Zn2VO4 (Imma) by r2SCAN+U, with HSE06's ε∞ -> static dielectric constant 19.2
ordered AlSb$_{0.75}$As$_{0.25}$ (#215) by r²SCAN -> EPC constant λ at a p-type doping level of 0.1 holes/atom (r2SCAN) 0.44, ω$_{log}$ (r2SCAN, 0.1 holes/atom) 14.0 meV, anisotropic T$_{c}$ at a doping of 0.1 holes per atom (r2SCAN) 0.8 K, r2SCAN T$_{c}$ for p-type doping of 0.1 holes per atom 0.8 K